Calculated properties

Crystal, Space group, Case, Functional, Remark, Result, measured
YLaO2BrI, #44, -, r2SCAN+D3(BJ), -, ρ 5.568 g/cm^3; average nearest-neighbor distance 2.608 Å; length of lattice vector a 5.660 Å; cell length b 5.673 Å; c-axis length 17.33 Å; average distance between Y and its 4 nearest neighbours 2.231 Å, -
Cd4HgSeTe4, Imm2, -, hybrid DFT (HSE06), -, length of lattice vector a 4.589 Å; cell length b 22.95 Å; c-axis length 6.465 Å; ρ 6.045 g/cm^3; average nearest-neighbor distance 2.771 Å; average distance between Cd and its 4 nearest neighbours 2.814 Å, -
In2CdGeSbAs3, #8, +0.75% uniaxial strain along [010], SevenNet-l3i5 (machine-learned potential), -, lowest zone-center optical phonon frequency (negative if imaginary) 47.09 cm⁻¹, -
InPdAgLa, #160, -, DFT (r2SCAN), doubtful, phonon resistivity ρph perpendicular to c at T = 300 K 63.12 μΩ cm; c-axis resistivity due to electron-phonon scattering at 300 K 320.4 μΩ cm; electron-phonon coupling strength λ 3.004; electronic mean free path ℓ at 300 K 2.217 nm, -
CdCuI3, #12, -, HSE06+D3(BJ), -, formation energy from the elements -0.77 eV atom⁻¹, -
Ca2Ba2Sb2O, #139, -, DFT (r2SCAN), doubtful, c-axis lattice thermal conductivity at 300 K 1.453 W/(m K), -
Cd3Hg3S4Se2, P3m1, -, MACE-MPA-0 (machine-learned potential), -, formation energy from the elements -0.40 eV atom⁻¹, -
ilmenite-type MnNiO3, R-3, -3% biaxial strain in the (0001) plane, hybrid DFT (HSE06), -, length of lattice vector a 4.737 Å; c-axis length 13.96 Å; ρ 5.934 g/cm^3; average nearest-neighbor distance 1.867 Å; shortest Mn–neighbor distance in the first coordination shell 1.842 Å; longest Mn–neighbour distance in the first coordination sphere 1.891 Å, "unstrained MnNiO3 (ilmenite, R-3): a = 4.905 Å (298 K)"
Ga2ScZr6C3, #12, -, MACE-MPA-0 (machine-learned potential), -, bulk modulus K 80 GPa, -
LaScInN3, P2/m, -, hybrid DFT (HSE06), -, ρ 6.646 g/cm^3; average nearest-neighbor distance 2.326 Å; length of lattice vector a 6.038 Å; cell length b 3.435 Å; c-axis length 8.209 Å; interaxial angle β in the conventional cell 90.44 deg, -
Au2CuSn, R3m, -0.5% biaxial strain in the (10-10) plane, DFT (r2SCAN), -, mean density of states in a window of roughly ±0.2 eV centred on EF 0.324 states/eV per atom; average band velocity magnitude at EF 10.34 10⁵ m/s; E(ε) − E(0) 0.356 meV/atom; half-trace of the in-plane stress tensor (compression negative) -0.406 GPa, -
InTlRb2Br4, #10, on the lattice of K2TlInBr4, evGW@r2SCAN, -, calculated band gap 4.82 eV, -
ZnPdLa2As2O2, #115, "+1.6% uniaxial strain along [100], other dimensions held", DFT-PBEsol, -, lowest zone-center optical phonon frequency (negative if imaginary) 53.75 cm⁻¹, -
Sr4GeTe5, #139, -, DFT (r2SCAN), -, "lowest zone-center optical phonon frequency (negative if imaginary) -137.7 cm⁻¹; average high-frequency dielectric constant 9.534; n_avg (long-wavelength limit, mean over directions) 3.088", -
HfNbCN, #160, -, DFT (LDA), -, V/N 11.1 A^3/atom, -
GaIn3SbAs3, #38, "+3.6% biaxial strain in the (100) plane, other dimensions held", DFT (r2SCAN), without LO-TO splitting, highest optical phonon frequency at Γ 204 cm⁻¹, -
AlGaPSb, #26, -, DFT-PBEsol, without LO-TO splitting, highest optical phonon frequency at Γ 429 cm⁻¹, -
AgLi3Br3I, #8, -, r2SCAN+SOC, doubtful, harmonic average of the effective mass of holes over crystal directions 1.225 m_e, -
SiSeS, #4, -, SCAN+rVV10, -, V/N 24.9 A^3/atom, -
ordered Cd0.5Hg0.5S, #160, at 6 GPa, DFT (r2SCAN), -, V/N 23.7 A^3/atom, -
HfNb3CN3, Amm2, -, DFT (r2SCAN), -, formation energy from the elements -1.24 eV atom⁻¹, -
Sn2AgYS4, #10, -, hybrid DFT (HSE06), -, calculated band gap 1.14 eV, -
SrBa3Ge2S8, #6, -, B3LYP, -, "calculated direct gap Eg,dir 3.903 eV", -
Sn2Cu2Ca, #12, on the lattice of SrCu2Sn2, PET-MAD-S 1.6 (machine-learned potential), without LO-TO splitting, highest optical phonon frequency at Γ 203 cm⁻¹, -